First-principles data

crystal; symmetry; theory; result
NiO2; Pnnm; r²SCAN+U; "maximum local magnetic moment 1.66 μ_B; magnetization 0.00 T; energetic preference for ferromagnetism over the lowest-lying alternative ordering -22 meV per magnetic atom"
Mn4Co8AlSi3; Pm-3m; r2SCAN meta-GGA; "maximum local magnetic moment 3.06 μ_B; magnetization 1.26 T; absolute value of the spin polarization at EF 99 %; energetic preference for ferromagnetism over the lowest-lying alternative ordering 60 meV per magnetic atom"